We ran r²SCAN+rVV10 on BaSb (P-62m) and found that its elastic shear modulus is 15.4 GPa, its tensile modulus is 39.7 GPa, its Poisson's ratio (μ) is 0.29, its crystal density is 5.02 g/cm3, its inverse volume compressibility is 31.2 GPa and its A_U is 0.38.